DFT results

Crystal & Symmetry & Case & Functional & Result \\
\hline
orthorhombic SnCaSr & #62 & - & r2SCAN & bulk modulus 32 GPa \\
Ba2AgWO6 & I4/m & neutral O vacancy & r2SCAN & change of the net moment by a vacancy -0.43 μB \\
tetragonal GaW & #129 & - & r2SCAN & shear modulus 97 GPa; Young's modulus 247 GPa \\
tetragonal Hf$_2$Lu$_3$N$_5$ & #139 & - & r2SCAN & shear modulus 174 GPa; Young's modulus 415 GPa \\